Simulation summary

Formula & Space group & Case & Theory & Remark & Highest-frequency Γ mode without LO–TO splitting [1/cm] \\
\hline
ScAl2GaN4 & Pmm2 & on the lattice of YAl2GaN4 & r²SCAN & without LO-TO splitting & 678 \\
Ir2Si & Fm-3m & - & PET-OMat-S (machine-learned potential) & without LO-TO splitting & 352 \\
RhSn2 & Fm-3m & +2% biaxial strain in the (001) plane & PBEsol & without LO-TO splitting & 156 \\
Bi$_4$Te$_3$O$_4$ & Amm2 & - & SevenNet-l3i5 (machine-learned potential) & without LO-TO splitting & 319 \\
InAlB$_2$N$_4$ & I-42m & - & PET-OMAD-S (machine-learned potential) & without LO-TO splitting & 908 \\
Y$_3$PdAg$_2$ & P4/mmm & external pressure of 0.5 GPa & PET-MAD-S 1.6 (machine-learned potential) & without LO-TO splitting & 160 \\
YZn$_3$Co$_2$ & Cmmm & - & r²SCAN & without LO-TO splitting & 287 \\
MgLaNO & Pmc2$_1$ & - & BEEF-vdW & without LO-TO splitting & 504 \\
Rb2HfCl4Br2 & I4/m & - & PET-OMat-S+D3(BJ) (machine-learned potential) & without LO-TO splitting & 309 \\
Y4FeRuNi2 & I4/mmm & -1.5% biaxial strain in the (110) plane & PET-OMat-S (machine-learned potential) & without LO-TO splitting & 209 \\
VIr$_7$ & Fm-3m & - & SevenNet-0 (machine-learned potential) & without LO-TO splitting & 124 \\
HfZrRu$_2$Sb$_2$ & P-4m2 & - & MACE-MPA-0 (machine-learned potential) & without LO-TO splitting & 217 \\
CoPt$_2$NiSi$_2$ & R3m & - & HSE06 & without LO-TO splitting & 389 \\
SrHOI & P63mc & -3% biaxial strain in the (0001) plane, other dimensions held & PBEsol & without LO-TO splitting & 3549 \\
Au$_2$MgZnAs$_2$ & P-4m2 & - & HSE06 & without LO-TO splitting & 222 \\
ZrPt$_2$Ag & I4/mmm & - & HSEsol & without LO-TO splitting & 208 \\